Within rSCAN, tetragonal PtTiY (P4/nmm, no. 129) is found to have a DOS within ~0.2 eV of E<sub>F</sub> of 1.022 states/eV per atom.

Within r²SCAN+rVV10, rhombohedral germanium monotelluride (R-3m, no. 166) is found to have a DOS within ~0.2 eV of E<sub>F</sub> of 0.050 states/eV per atom.

tetragonal SnRhSr (P4/nmm, no. 129) (+3% strain applied along the [110] axis) was studied in rMS-RPBEl, where its DOS within ~0.2 eV of E<sub>F</sub> equals 0.833 states/eV per atom, its E<sub>strain</sub> equals 3.021 meV per atom and its longitudinal stress in uniaxial tension (+) or compression (−) equals 0.980 GPa.

hexagonal InHf<sub>4</sub>GeN<sub>2</sub> (P-6m2, no. 187) was studied in LDA, where its DOS within ~0.2 eV of E<sub>F</sub> equals 0.362 states/eV per atom.

tetragonal Zn<sub>4</sub>Pt<sub>3</sub>Rh (P4/mmm, no. 123) (under +1.5% shear between [100] and [001]) was studied in WC, where its DOS within ~0.2 eV of E<sub>F</sub> equals 0.220 states/eV per atom.

cubic NiCuH<sub>3</sub> (Pm-3m, no. 221) was studied in MS1, where its DOS within ~0.2 eV of E<sub>F</sub> equals 0.149 states/eV per atom.

Within HSE06, hexagonal Rh<sub>3</sub>YB<sub>2</sub> (P6/mmm, no. 191) is found to have a DOS within ~0.2 eV of E<sub>F</sub> of 0.336 states/eV per atom.

Within r²SCAN+SOC, rhombohedral GaCd<sub>2</sub>Au (R3m, no. 160) is found to have a DOS within ~0.2 eV of E<sub>F</sub> of 0.323 states/eV per atom and an average v<sub>F</sub> of 11.01 10⁵ m/s.

Within r2SCAN, orthorhombic In<sub>2</sub>GaZnAu<sub>4</sub>Ba<sub>2</sub> (C222, no. 21) (under biaxial strain of +1% in the (001) plane) is found to have a DOS within ~0.2 eV of E<sub>F</sub> of 0.524 states/eV per atom, an E<sub>strain</sub> of 0.708 meV per atom and an average of the two in-plane principal stresses (tension taken as positive) of 0.332 GPa.

Within r²SCAN+SOC, tetragonal PtLaAg (P4/nmm, no. 129) (constrained to the MgLaPt lattice) is found to have a DOS within ~0.2 eV of E<sub>F</sub> of 0.456 states/eV per atom.

cubic Sc<sub>3</sub>MgN (Pm-3m, no. 221) was studied in WC, where its DOS within ~0.2 eV of E<sub>F</sub> equals 1.173 states/eV per atom.

Within r2SCAN, MgRuPd2 (P4/mmm) is found to have a DOS within ~0.2 eV of E<sub>F</sub> of 1.151 states/eV per atom and an average v<sub>F</sub> of 3.037 10⁵ m/s.

NiSn (P63/mmc) (-1.5% uniaxial strain along [0001]) was studied in r2SCAN, where its DOS within ~0.2 eV of E<sub>F</sub> equals 0.481 states/eV per atom, its average v<sub>F</sub> equals 7.605 10⁵ m/s, its E<sub>strain</sub> equals 1.796 meV per atom and its longitudinal stress in uniaxial tension (+) or compression (−) equals -2.317 GPa.

rhombohedral dimolybdenum nitride (R-3m, no. 166) was studied in LDA, where its DOS within ~0.2 eV of E<sub>F</sub> equals 0.558 states/eV per atom and its average v<sub>F</sub> equals 4.229 10⁵ m/s.

tetragonal ZnCu<sub>2</sub>Pd<sub>2</sub> (I4/mmm, no. 139) was studied in LDA, where its DOS within ~0.2 eV of E<sub>F</sub> equals 0.235 states/eV per atom.

Within rev-vdW-DF2, hexagonal Pd2Ge (P-62m) (-1% biaxial strain in the (0001) plane) is found to have a DOS within ~0.2 eV of E<sub>F</sub> of 0.224 states/eV per atom, an E<sub>strain</sub> of 0.843 meV per atom and an average of the two in-plane principal stresses (tension taken as positive) of -1.109 GPa.

NiAuSn (I4/mmm) (+1.5% uniaxial strain along [100], other dimensions held) was studied in LDA, where its DOS within ~0.2 eV of E<sub>F</sub> equals 0.668 states/eV per atom, its E<sub>strain</sub> equals 2.152 meV per atom and its longitudinal stress in uniaxial tension (+) or compression (−) equals 2.610 GPa.

Within MGGAC, hexagonal CuNiBaSi (P6<sub>3</sub>mc, no. 186) is found to have a DOS within ~0.2 eV of E<sub>F</sub> of 0.526 states/eV per atom.

Within mTASK, tetragonal Cd<sub>4</sub>Ba<sub>2</sub>P<sub>2</sub>SbAs (I4mm, no. 107) (constrained to the Ba<sub>2</sub>Ca<sub>4</sub>P<sub>2</sub>SbAs lattice) is found to have a DOS within ~0.2 eV of E<sub>F</sub> of 0.288 states/eV per atom.

δ1-molybdenum mononitride was studied in PBEsol, where its DOS within ~0.2 eV of E<sub>F</sub> equals 0.531 states/eV per atom and its average v<sub>F</sub> equals 6.425 10⁵ m/s.

TiTaNbMo3 (Cmm2) was studied in r²SCAN+rVV10, where its DOS within ~0.2 eV of E<sub>F</sub> equals 0.902 states/eV per atom, its direction-averaged Drude plasma frequency equals 6.539 eV and its ⟨ρλ⟩ (orientational average) equals 7.249 10⁻¹⁶ Ω m².

orthorhombic MgHf<sub>2</sub>N (Cmcm, no. 63) (constrained to the Hf<sub>2</sub>ZnN lattice) was studied in r2SCAN, where its DOS within ~0.2 eV of E<sub>F</sub> equals 0.353 states/eV per atom.

tetragonal Ag<sub>3</sub>AuCa (I4mm, no. 107) was studied in PBEsol, where its DOS within ~0.2 eV of E<sub>F</sub> equals 0.387 states/eV per atom.

trigonal WNbS<sub>3</sub>Se (P3m1, no. 156) was studied in LDA, where its DOS within ~0.2 eV of E<sub>F</sub> equals 0.509 states/eV per atom.